the reaction SiF4* → SiF3* + F* on Ir(100) by harmonic transition-state theory on rev-vdW-DF2 (remark: this method missed its lab check on barriers) => log10 kf(200 °C) in s⁻¹ 3.1, log10 kf(300 °C) in s⁻¹ 4.6, log10 kf(400 °C) in s⁻¹ 5.7, log10 of the reverse rate constant in s⁻¹ at 300 °C, per site at unit coverages 6.4, log10 γ at 300 °C, γ = reaction probability per gas-surface collision -8.7
SiBrCl2* → SiCl2* + Br* on Si-terminated ZrSi2(021) (c < a < b) by harmonic transition-state theory on optB88-vdW//rev-vdW-DF2 (remark: the same calculation in rev-vdW-DF2 missed its lab check on barriers) => log10 kf(200 °C) in s⁻¹ 8.9, log10 kf(300 °C) in s⁻¹ 9.6, log10 kf(400 °C) in s⁻¹ 10.0, log10 of the reverse rate constant in s⁻¹ at 300 °C, per site at unit coverages 3.5
the reaction Rh(MeCp)(chd)* → Rh(cyclo[CH2CHCHCHCHCH])(MeCp)* + H* on Rh(111) precovered with 7.6 CO per nm², 1.57 nm² cell, chd: 1,3-cyclohexadiene by harmonic transition-state theory on RPBE//rev-vdW-DF2 (remark: the barrier may be too high, as the path starts above the reactants' lowest state; may be too fast, as any rise to the separated fragments isn't counted; the reactant is unbound in this method, so this means little) => log10 kf(200 °C) in s⁻¹ 12.1, log10 kf(300 °C) in s⁻¹ 12.3, log10 kf(400 °C) in s⁻¹ 12.4
MoOCl4(ads) → MoCl4(ads) + O(ads) on Mo3Si(110) (Si termination, Si precoverage 8.9 nm⁻²), 1.35 nm² cell by harmonic transition-state theory on RPBE//rev-vdW-DF2 (remark: an adsorbed state may be short-lived; it may split as it lands; the surface itself rearranges; only an estimate, as no saddle converged; may be too fast, as any rise to the separated fragments isn't counted) => log10 kf(200 °C) in s⁻¹ 3.8, log10 kf(300 °C) in s⁻¹ 5.5, log10 kf(400 °C) in s⁻¹ 6.7
CH3OH* → CH2OH* + H* on Ru(0001) already carrying 5.9 × 10¹⁴ CO/cm², 1.02 nm² cell by harmonic transition-state theory on RPBE//rev-vdW-DF2 => log10 kf(200 °C) in s⁻¹ 2.8, log10 kf(300 °C) in s⁻¹ 4.4, log10 kf(400 °C) in s⁻¹ 5.6, log10 of the reverse rate constant in s⁻¹ at 300 °C, per site at unit coverages 6.9
the reaction HfH(NH2)(Cp)* → HfH(NH2)* + (Cp)* on Hf/N-terminated HfN(100) by harmonic transition-state theory on optB88-vdW//rev-vdW-DF2 (remark: the same calculation in rev-vdW-DF2 missed its lab check on barriers; a much lower path may exist; DFT didn't follow the whole path) => log10 kf(200 °C) in s⁻¹ -1.6, log10 kf(300 °C) in s⁻¹ 0.9, log10 kf(400 °C) in s⁻¹ 2.8, log10 of the reverse rate constant in s⁻¹ at 300 °C, per site at unit coverages 6.9
the reaction H2* → 2 H* on Si-terminated C54-TiSi2(111) precovered with 17.6 H per nm², 1.36 nm² cell by harmonic transition-state theory on r2SCAN+rVV10//rev-vdW-DF2 (remark: the same calculation in rev-vdW-DF2 missed its lab check on clean surfaces' barriers; the surface itself rearranges; the layer has a lower arrangement that the search missed; the barrier may be too high, as the path starts above the reactants' lowest state; the layer rearranges into a higher form than its reference, and a lower one may exist; the search may have missed a lower arrangement of the layer; may include a further rebuilding of the surface; DFT didn't follow the whole path) => log10 kf(200 °C) in s⁻¹ 5.3, log10 kf(300 °C) in s⁻¹ 6.3, log10 kf(400 °C) in s⁻¹ 7.1, log10 of the reverse rate constant in s⁻¹ at 300 °C, per site at unit coverages 5.6
reaction ScI3* + Al* → ScI2* + AlI* on Al/Sc-terminated Al3Sc(111) precovered with 16.4 Al per nm², 1.16 nm² cell by harmonic transition-state theory on rev-vdW-DF2 (remark: this method missed its lab check on clean surfaces' barriers; the surface itself rearranges; the layer rearranges into a lower form than its reference; an adsorbed state may be short-lived; a lower minimum lies just before the saddle; may be too fast, as any rise to the separated fragments isn't counted) => base-10 logarithm of the per-site forward rate constant in s⁻¹ at 200 °C and unit coverages 8.2, base-10 logarithm of the per-site forward rate constant in s⁻¹ at 300 °C and unit coverages 9.0, base-10 logarithm of the per-site forward rate constant in s⁻¹ at 400 °C and unit coverages 9.5
reaction Ni(CH2CHCH2)(Cp)* → Ni(CH2CHCH2)* + (Cp)* on Al/Ni-terminated NiAl(110) precovered with 4.3 C2H5 per nm², 0.94 nm² cell by harmonic transition-state theory on RPBE//rev-vdW-DF2 (remark: the layer rearranges into a higher form than its reference, and a lower one may exist; a lower path, on which other bonds change too, may exist; a lower path may have been missed; only an estimate, as no saddle converged; may be too fast, as any rise to the separated fragments isn't counted; the reactant is unbound in this method, so this means little) => log10 kf(200 °C) in s⁻¹ -27.0, log10 kf(300 °C) in s⁻¹ -20.2, log10 kf(400 °C) in s⁻¹ -15.4
reaction Al(EtCp)Cl* → Al(EtCp)* + Cl* on Al-terminated Ni2Al3(10-11) by harmonic transition-state theory on rev-vdW-DF2 (remark: this method missed its lab check on barriers) => log10 kf(200 °C) in s⁻¹ 11.1, log10 kf(300 °C) in s⁻¹ 11.6, log10 kf(400 °C) in s⁻¹ 12.0, log10 of the reverse rate constant in s⁻¹ at 300 °C, per site at unit coverages 8.6
reaction TaI5* + H* -> TaI4* + HI* on aluminum-terminated Al3Ta(110) precovered with 17.2 H/nm², 1.4 nm² cell by harmonic transition-state theory on r2SCAN+rVV10//rev-vdW-DF2 (remark: the same calculation in rev-vdW-DF2 missed its lab check on clean surfaces' barriers; the surface itself rearranges; it may split as it lands; the barrier may be too high, as the path starts above the reactants' lowest state; the layer rearranges into a higher form than its reference, and a lower one may exist; the search may have missed a lower arrangement of the layer; may include a further rebuilding of the surface; the path's real top is probably higher; only an estimate, as no saddle converged; may be too fast, as any rise to the separated fragments isn't counted) => base-10 logarithm of the per-site forward rate constant in s⁻¹ at 200 °C and unit coverages -22.5, base-10 logarithm of the per-site forward rate constant in s⁻¹ at 300 °C and unit coverages -16.3, base-10 logarithm of the per-site forward rate constant in s⁻¹ at 400 °C and unit coverages -11.8
reaction Mo(CH2CHCH2)Cp(CO)2* → Mo(CH2CHCH2)(CO)2* + (Cp)* on Mo(321) precovered with 10.8 O per nm², 1.67 nm² cell by harmonic transition-state theory on optB88-vdW//rev-vdW-DF2 (remark: the same calculation in rev-vdW-DF2 missed its lab check on clean surfaces' barriers; an adsorbed state may be short-lived; it may split as it lands; the barrier may be far too high, as the path may not begin at the reactant's lowest pose; the layer rearranges into a higher form than its reference, and a lower one may exist; the path may rise further; only an estimate, as no saddle converged; may be too fast, as any rise to the separated fragments isn't counted) => log10 kf(200 °C) in s⁻¹ -4.9, log10 kf(300 °C) in s⁻¹ -2.5, log10 kf(400 °C) in s⁻¹ -0.8
elementary step CH3O* → HCHO* + H* on the Al/Cu-terminated η2-CuAl(001) surface, with cell axes ordered b < c < a by harmonic transition-state theory on r2SCAN+rVV10//rev-vdW-DF2 (remark: the same calculation in rev-vdW-DF2 missed its lab check on barriers) => log10 kf(200 °C) in s⁻¹ -1.0, log10 kf(300 °C) in s⁻¹ 1.4, log10 kf(400 °C) in s⁻¹ 3.0, log10 of the reverse rate constant in s⁻¹ at 300 °C, per site at unit coverages 4.6
the reaction CH3C(CH2)NCH* → CH2C(CH2)NCH* + H* on Ni/Si-terminated NiSi(010) (axes b < a < c) by harmonic transition-state theory on optB88-vdW//rev-vdW-DF2 (remark: the same calculation in rev-vdW-DF2 missed its lab check on barriers) => log10 kf(200 °C) in s⁻¹ 3.5, log10 kf(300 °C) in s⁻¹ 5.1, log10 kf(400 °C) in s⁻¹ 6.3, log10 of the reverse rate constant in s⁻¹ at 300 °C, per site at unit coverages 5.4
SiHBr2* → SiHBr* + Br* on the Si-terminated Mo5Si3(110) surface by harmonic transition-state theory on r2SCAN+rVV10//rev-vdW-DF2 (remark: the same calculation in rev-vdW-DF2 missed its lab check on barriers) => log10 kf(200 °C) in s⁻¹ 3.7, log10 kf(300 °C) in s⁻¹ 5.3, log10 kf(400 °C) in s⁻¹ 6.4, log10 of the reverse rate constant in s⁻¹ at 300 °C, per site at unit coverages 1.9
reaction HfCp2Cl* → HfCp2* + Cl* on Si-terminated HfSi(210) (axes b < c < a) by harmonic transition-state theory on r2SCAN+rVV10//rev-vdW-DF2 (remark: the same calculation in rev-vdW-DF2 missed its lab check on barriers) => log10 kf(200 °C) in s⁻¹ 4.6, log10 kf(300 °C) in s⁻¹ 6.2, log10 kf(400 °C) in s⁻¹ 7.3, log10 of the reverse rate constant in s⁻¹ at 300 °C, per site at unit coverages 13.1
reaction [CH3][N]1[SiH]2[N]([CH3])[C]12[CH3]* → cyclo[C(CH3)N(CH3)SiHN(CH3)]* on Ni(111) by harmonic transition-state theory on RPBE//rev-vdW-DF2 (remark: it probably has a faster way to split; further bonds break past the saddle) => log10 kf(200 °C) in s⁻¹ -4.2, log10 kf(300 °C) in s⁻¹ -1.5, log10 kf(400 °C) in s⁻¹ 0.3, log10 γ at 300 °C, γ = reaction probability per gas-surface collision 0.0
H transfer from adsorbed SiH3N(C(CH3)(NCH(CH3)2))(CH(CH3)2) to the Co/Si-terminated CoSi2(110) surface (forming SiH2N(C(CH3)(NCH(CH3)2))(CH(CH3)2)* and H*) by harmonic transition-state theory on optB88-vdW//rev-vdW-DF2 (remark: the same calculation in rev-vdW-DF2 missed its lab check on barriers; a lower, chelated state may have been missed; it probably has a faster way to split) => log10 kf(200 °C) in s⁻¹ 9.2, log10 kf(300 °C) in s⁻¹ 10.1, log10 kf(400 °C) in s⁻¹ 10.8
reaction PtCl2(CO)2* → PtCl2(CO)* + CO* on Si-terminated PtSi(011) (axes b < a < c) precovered with 3.8 N(CH3)2 per nm², 1.58 nm² cell by harmonic transition-state theory on r2SCAN+rVV10//rev-vdW-DF2 (remark: the same calculation in rev-vdW-DF2 missed its lab check on clean surfaces' barriers; an adsorbed state may be short-lived; it may split as it lands; DFT didn't follow the whole path; may be too fast, as any rise to the separated fragments isn't counted) => log10 kf(200 °C) in s⁻¹ 9.0, log10 kf(300 °C) in s⁻¹ 9.8, log10 kf(400 °C) in s⁻¹ 10.4
cleavage of the bond between Al and N(CH3)2 in CpAl(N(CH3)2)2* yielding CpAl(N(CH3)2)* + N(CH3)2* on the Al/Rh-terminated RhAl(110) slab by harmonic transition-state theory on optB88-vdW//rev-vdW-DF2 (remark: the same calculation in rev-vdW-DF2 missed its lab check on barriers; an adsorbate's ring lies on the surface, and has nearly left its metal) => log10 kf(200 °C) in s⁻¹ 9.2, log10 kf(300 °C) in s⁻¹ 10.2, log10 kf(400 °C) in s⁻¹ 10.9
reaction WH2Cp2* + H* → WHCp2* + H2* on W(110) by harmonic transition-state theory on optB88-vdW//rev-vdW-DF2 (remark: the same calculation in rev-vdW-DF2 missed its lab check on barriers; an adsorbate's ring lies on the surface, and has nearly left its metal; the barrier may be far too high, as the path may not begin at the reactant's lowest pose) => base-10 logarithm of the per-site forward rate constant in s⁻¹ at 200 °C and unit coverages -6.0, base-10 logarithm of the per-site forward rate constant in s⁻¹ at 300 °C and unit coverages -2.5, base-10 logarithm of the per-site forward rate constant in s⁻¹ at 400 °C and unit coverages 0.0, log10 of the reverse rate constant in s⁻¹ at 300 °C, per site at unit coverages 4.0
elementary step Zn(C2H5)(acac)* ⟶ C2H5* + Zn(acac)* on a Co(0001) slab, acac: acetylacetonate by harmonic transition-state theory on RPBE//rev-vdW-DF2 (remark: a bond is so stretched that an adsorbate may be little more than its pieces; the reactant is unbound in this method, so this means little) => log10 kf(200 °C) in s⁻¹ 12.9, log10 kf(300 °C) in s⁻¹ 12.9, log10 kf(400 °C) in s⁻¹ 12.9
surface reaction cyclo[CCHCH2CH2CHCHCH2CH](ads) → cyclo[CCH2CH2CHCCHCH2CH](ads) + H(ads) on Pt(111) by harmonic transition-state theory on RPBE//rev-vdW-DF2 => log10 kf(200 °C) in s⁻¹ 7.0, log10 kf(300 °C) in s⁻¹ 8.0, log10 kf(400 °C) in s⁻¹ 8.7, log10 of the reverse rate constant in s⁻¹ at 300 °C, per site at unit coverages 5.8
the reaction Cu(hfac)(cod)* → Cu(cyclo[CH2CH2CHCHCH2CHCHCH])(hfac)* + H* on Al-terminated θ-CuAl2(001) precovered with 13.7 H per nm², 1.83 nm² cell, cod: 1,5-cyclooctadiene, hfac: hexafluoroacetylacetonate by harmonic transition-state theory on rev-vdW-DF2 (remark: this method missed its lab check on clean surfaces' barriers; the surface itself rearranges; the layer rearranges into a higher form than its reference, and a lower one may exist; an adsorbed state may be short-lived; it may split as it lands; may include a further rebuilding of the surface; may be too fast, as any rise to the separated fragments isn't counted) => log10 kf(200 °C) in s⁻¹ -5.5, log10 kf(300 °C) in s⁻¹ -2.3, log10 kf(400 °C) in s⁻¹ 0.1